Calculated properties

GeIr₃La₂ (0001) [R3̄m] by r²SCAN → WF 2.4 eV
ThNi [Pnma], (101) surface, no spin by PBE → WF 3.0 eV
BTa (001) [Cmcm] by PBE → WF 3.6 eV [experiment: BTa (Cmcm): work function 2.9 eV]
Yb2MgSi2 [P4/mbm], (110) surface by r2SCAN+rVV10 → WF 3.5 eV
H₂NiPr (010) [Cmcm] by r²SCAN → WF 2.8 eV
Ga₂Sc (101) [Imma] by PBE → WF 3.4 eV
LaPt (010) [Cmcm] by PBE → WF 2.5 eV
YAlSi [Cmcm], (130) surface by r²SCAN → WF 3.9 eV
TiS2 [Immm], (013) surface by PBE → WF 5.4 eV
Ac₂KTe₃ (0001) [P3̄m1] by r²SCAN → WF 1.0 eV
CdPt (100) [P4/mmm] by PBE → WF 4.3 eV
Mg₃PdPt₄ (041) [Pbam] by r²SCAN → WF 4.5 eV
RhTi₂ (110) [I4/mmm] by r2SCAN+rVV10 → WF 4.3 eV
B2 LaMg (211) by PBE → WF 3.1 eV
GePtRh (101) [Pnma] by r²SCAN → WF 5.1 eV
PdReZr₂ (331) [Fm3̄m] by r2SCAN+rVV10 → WF 3.9 eV